With r²SCAN, we obtain for an In atom (bonded to 6 O; to 5 O without the defect; 2.73 Å from the defect) at an O vacancy holding two H (charge +2; as one H on metal and a hydroxyl; the missing O was bonded to 2 In and 2 Ga; nearest metals Ga at 1.9 Å, In at 2.2 Å, In at 2.3 Å, Ga at 3.3 Å and Ga at 3.5 Å) in amorphous indium-gallium oxide (2:1 In:Ga) (remark: such values missed their lab check, which had only other elements; a learned potential made the glass; the sign means little, as η is near 1) a quadrupole coupling C_Q of ¹¹⁵In of -175 MHz and a field-gradient asymmetry η of 1. With LAK on r2SCAN geometries, we obtain for an In atom (bonded to 3 O and 2 H; to 5 O without the defect; 1.82 Å from the defect) at an O vacancy with two H 4.3 Å away (charge 0; as two H on metals; the missing O was bonded to 4 In; the metals nearest to the vacant site are In at 2.2 Å, In at 2.7 Å, In at 2.7 Å, In at 2.9 Å and Zn at 3.0 Å) in amorphous indium-zinc oxide (1:2 In:Zn) (remark: such values missed their lab check, which had only other elements; a learned potential made the glass; includes a lasting rearrangement of the glass) a quadrupole coupling C_Q of ¹¹⁵In of -207 MHz. With LAK on r2SCAN geometries, we obtain for an In atom (with a share of the trapped electrons; neighbours O at 2.17, 2.20, 2.23 and 2.37 Å; nearest metal In at 2.81 Å; 2.63 Å from the defect) at interstitial H (charge -1; as a hydroxyl; nearest metals In at 2.6 Å, In at 2.6 Å, In at 2.7 Å, Ga at 3.1 Å and In at 3.1 Å) in amorphous phase of In-Ga-Zn-O with 4:1:1 cation stoichiometry (remark: such values missed their lab check, which had only other elements; a learned potential made the glass; metals trap two of the electrons, and in HSE06 such forms are almost never as stable as charge +1; includes a lasting rearrangement of the glass) a quadrupole coupling C_Q of ¹¹⁵In of -277 MHz and a field-gradient asymmetry η of 0.68. Calculations on an In atom (bonded to 5 O; to 6 O without the defect; 2.35 Å from the defect) at an O vacancy holding one H (charge +1; as H on metal; the missing O was bonded to 3 In; nearest metals In at 2.0 Å, In at 2.3 Å, In at 2.3 Å, Zn at 3.0 Å and In at 3.4 Å) in amorphous indium-zinc oxide (5:1 In:Zn) with r²SCAN (remark: such values missed their lab check, which had only other elements; a learned potential made the glass) yield a quadrupole coupling C_Q of ¹¹⁵In of -304 MHz and a field-gradient asymmetry η of 0.58.